Formula	Symmetry	System	Method	Calculated E_gap [eV]	measured
C14H10In2Cl4O4	P-1	-	HSE06+D3(BJ)	4.36	-
LiO3 (lithium ozonide)	Imm2, no. 44	+2.4% shear, axes [010] and [100]	r2SCAN	0.00	-
CsK2AsO4	I-42m, no. 121	-	r2SCANh	5.01	-
C7H4F2Se	P21/m, no. 11	at a pressure of 1 GPa	LDA	1.15	-
CmCl3	P63/m	-	r2SCAN	3.64	-
Rb2O (rubidium(I) oxide)	Pnma, no. 62	lattice fixed to that of K2O	optB88-vdW	2.88	-
YCu3B2	P6/mmm, no. 191	-	LDA	0.00	-
ZrI2 (zirconium(II) iodide)	R3m, no. 160	-	HSE06+D3(BJ)	0.96	ZrI2 (α (β-MoTe2 type), P21/m): band gap 0.1 eV (approximate, electrical)
Ru2HfGe2	I4/mmm, no. 139	-	MS0	0.00	-
ordered Sc0.6Al0.2Ga0.2N	Imm2, no. 44	-	rMS-RPBEl	1.00	-
ordered AlP0.5Sb0.5	Ama2, no. 40	-	M06-HF	5.30	-
LiCd2InSe4	I-42m, no. 121	-	evGW@r2SCAN	2.51	-
NbSe2 (niobium(IV) selenide)	P63mc, no. 186	under uniaxial strain of +1% in the [11-20] direction	LDA	0.00	unstrained NbSe2 (trigonal prismatic polymorph): band gap 0 eV (a metal, no gap)
InAl4P4Sb	R3m	-	Hartree-Fock	6.09	-
Cd2ZnS2Se	Cmc21, no. 36	-	r2SCANh	2.28	-
Cs2AuSb	Cmcm	-	evGW0@r2SCAN	2.00	-